According to PBEsol, orthorhombic PdB (space group Pnma) has a density of states within about 0.2 eV of the Fermi level of 0.359 states/eV per atom.